Simulation summary

We ran SevenNet-0 (machine-learned potential) on TiNb$_{2}$WCo$_{2}$ in I4mm ((001) in-plane biaxial strain of +3%) and found that its strain-induced change in total energy is 10.64 meV atom⁻¹ and its avg. in-plane stress (+ = tension) is 3.905 GPa.